We ran HSE on a complex of an iron dopant on a gallium site and a lithium dopant on a gallium site in wurtzite gallium mononitride (lowest-energy configuration for each charge state) (remark: not checked against measurements) and found that its relaxation volume (charge -1, Fermi level at the valence band top) is 2.0 Å³, its relaxation volume (charge -1, Fermi level at the conduction band bottom) is -4.1 Å³, its slope of the formation energy with tensile biaxial strain in the (001) plane (charge -1, Fermi level at the valence band top) is -31 meV/%, its slope of the formation energy with tensile strain under uniaxial stress along [100] (charge -1, Fermi level at the valence band top, minimum over orientations) is -20 meV/% and its slope of the formation energy with tensile strain under uniaxial stress along [100] (charge -1, Fermi level at the valence band top, maximum over orientations) is -6 meV/%. When a complex of a nitrogen dopant on an oxygen site and a tin dopant on a hafnium site in monoclinic hafnium(IV) oxide in P21/c (lowest-energy configuration for each charge state) is calculated with HSE (remark: not checked against measurements), the relaxation volume (charge -1, Fermi level at the valence band top) is 3.5 Å³, the relaxation volume (charge -1, Fermi level at the conduction band bottom) is 3.5 Å³, the slope of the formation energy with tensile biaxial strain in the (001) plane (charge -1, Fermi level at the valence band top) is -31 meV/% and the slope of the formation energy with tensile strain under uniaxial stress along [100] (charge -1, Fermi level at the valence band top) is -61 meV/%. We ran DD-r2SCAN on Be on In's site next to Sn on In's site in zinc-blende InP in F-43m (in its lowest form at each charge) and found that its relaxation volume (charge 0) is -24.2 Å³, its slope of the formation energy with tensile biaxial strain in the (001) plane (charge 0, minimum over orientations) is 96 meV/%, its slope of the formation energy with tensile biaxial strain in the (001) plane (charge 0, maximum over orientations) is 102 meV/%, its slope of the formation energy with tensile strain under uniaxial stress along [110] (charge 0, minimum over orientations) is 47 meV/% and its slope of the formation energy with tensile strain under uniaxial stress along [110] (charge 0, maximum over orientations) is 50 meV/%. We ran HSE on palladium at an interstitial site in CuAu-type In0.5Ga0.5As (alloy with ordered site occupancies, in the most stable geometry found along its diffusion pathway) (remark: a rival form or path lies close; not checked against measurements) and found that its relaxation volume (charge 0) is 7.1 Å³. We ran HSE on a complex of a sodium dopant on a copper site and a vacancy on the copper sublattice in cuprite (red copper oxide) (lowest-energy configuration for each charge state) (remark: not checked against measurements) and found that its relaxation volume (charge -1, Fermi level at the valence band top) is -5.6 Å³, its relaxation volume (charge -1, Fermi level at the conduction band bottom) is -9.4 Å³, its slope of the formation energy with tensile biaxial strain in the (001) plane (charge -1, Fermi level at the valence band top, minimum over orientations) is -10 meV/%, its slope of the formation energy with tensile biaxial strain in the (001) plane (charge -1, Fermi level at the valence band top, maximum over orientations) is 55 meV/%, its slope of the formation energy with tensile strain under uniaxial stress along [110] (charge -1, Fermi level at the valence band top, minimum over orientations) is -8 meV/% and its slope of the formation energy with tensile strain under uniaxial stress along [110] (charge -1, Fermi level at the valence band top, maximum over orientations) is 45 meV/%. We ran HSE on Li on Ga's site next to S on O's site in beta-Ga2O3 in C2/m (in its lowest form at each charge) (remark: not checked against measurements) and found that its relaxation volume (charge +2, Fermi level at the valence band top) is 13.0 Å³, its relaxation volume (charge +2, Fermi level at the conduction band bottom) is 27.8 Å³, its slope of the formation energy with tensile biaxial strain in the (001) plane (charge +2, Fermi level at the valence band top) is -35 meV/% and its slope of the formation energy with tensile strain under uniaxial stress along [100] (charge +2, Fermi level at the valence band top) is 80 meV/%. We ran HSE on an iron dopant on a germanium site in rutile germanium(IV) oxide in P42/mnm (lowest-energy configuration for each charge state) (remark: not checked against measurements) and found that its relaxation volume (charge 0) is -1.7 Å³. When a substitutional selenium atom in diamond-cubic germanium in Fd-3m (lowest-energy configuration for each charge state) is calculated with DD-r2SCAN, the relaxation volume (charge 0) is 15.1 Å³, the slope of the formation energy with tensile biaxial strain in the (001) plane (charge 0) is -91 meV/% and the slope of the formation energy with tensile strain under uniaxial stress along [110] (charge 0) is -45 meV/%.